Q: What does DFT (LDA) give for a neutral Cu vacancy in AuAgCu2 (space group Pmmm) (32-atom cell)?
A: The density of states within about 0.4 eV of the Fermi energy is 0.269 states/eV per atom.

Task: estimate the v2-sregTM result for Ti4WAl2C3 (space group R3m).
Answer: density of states within about 0.4 eV of the Fermi energy 0.346 states/eV per atom

Q: What does rVV10 give for a neutral vacancy on the sulfur sublattice (V_S) (site 1 of 7) in TaMo3S7Te (space group P3m1) (36-atom cell)?
A: The density of states within about 0.4 eV of the Fermi energy is 0.174 states/eV per atom.

Q: What does HSE06+D3(BJ) give for an aluminum-for-tin substitution (Al_Sn) in TiSnTaSe6 (space group P3m1) (1 in 4)?
A: The density of states within about 0.4 eV of the Fermi energy is 0.250 states/eV per atom.

Q: What does optB88-vdW give for Pd substituting for Pt in orthorhombic PtSi (space group Pnma) (12.5% Pd)?
A: The density of states within about 0.4 eV of the Fermi energy is 0.243 states/eV per atom.

Task: estimate the HISS result for a nickel-for-ruthenium substitution (Ni_Ru) (next to 2 Mo, 5 Ru, 2 Ta and 4 W) in Ta2W2MoRu5 (space group P2/m) (1 in 15).
Answer: density of states within about 0.4 eV of the Fermi energy 0.278 states/eV per atom

Task: estimate the AM05 result for an arsenic-for-germanium substitution (As_Ge) (next to 6 Os and 3 Sc) in ScOsGe (space group P-62m) (1 in 9).
Answer: density of states within about 0.4 eV of the Fermi energy 0.348 states/eV per atom

Q: What does DFT-PBEsol give for Sr3Fe2GaO9 (space group P-3m1)?
A: The density of states within about 0.4 eV of the Fermi energy is 0.259 states/eV per atom, the spin polarization near E_F is -24.07 % and the maximum spin magnetic moment on a single atom is 2.424 μ_B.